calcium lanthanum hafnium oxide (CaLa$_2$HfO$_6$) (P2$_1$/c), (010) slab, 9.0 Å slab; BEEF-vdW; CBM depth below vacuum: 2.7 eV
In$_2$TeS$_4$ (I4/m), (100) slab, 10.9 Å slab; WC; CBM depth below vacuum: 4.6 eV